Calculated properties

MnRuSn4 (I422)
functional: mBEEF
remark: doubtful: it includes the strain energy of another functional's geometry
energy of mixing from MnSn2 and RuSn2 in the I4/mcm structure: -50.97 meV/atom